Calculated properties

* Si: silicon with 1 P and 2 Sb added, and 4 Si removed, in charge state +2, structure 358f78: PBEsol relative energy (starting structure = 0) -0.34 eV